Calculated properties

Compound  Space group  Theory  Result
monoclinic FeAsO4  P21/c  r2SCAN+U  hole effective mass at 7 degrees from the direction perpendicular to the bc plane 3.0 m0; hole band mass in a direction inclined at 7° to [001] 4.3 m0; hole eff. mass (b direction) 9.7 m0
Cs2TiNb6O18  P-3m1  DFT-r2SCAN  m* of holes parallel to the (001) plane 4.5 m0; effective mass of holes in the c direction 13 m0